Simulation summary

Ba2In3Bi2 in C2/m, (100) surface, 17.3 Å film by HSE06 hybrid DFT -> density of states within about 0.2 eV of the Fermi level 0.397 states/eV per atom